Computed values

Calculations on the etch step *GaBr + HBr(g) → *GaBr-Br + H (on 1 As), where Br is shared with Ga (HBr splitting its H-Br bond; once the site has reacted with 1 HBr) on clean GaAs(110) (in-plane cell area of 1.35 nm²) with r2SCAN+rVV10 yield a length of the new Ga-Br bond in the product of 2.50 Å.